## BiLi₆RbO₆ [R-3m]
DFT (PBE) results
elastic Debye temperature: 476.6 K

## Chevrel-phase Mo6InSe8 [R-3], +2% biaxial strain in the (0001) plane, other dimensions held
DFT (PBEsol) results
computed band gap: 0.0 eV
experiment: unstrained Mo6InSe8 (Mo6PbS8 type, R-3): band gap = 0 eV (a metal, no gap)

## Mn3Fe4Ni [C2/m]
RPBE results
remark: doubtful
magnetic moment: 1.6 μB/atom

## Mg2SnGeO6 [R3]
rigid-ion Morse (force field) results
bulk modulus: 165 GPa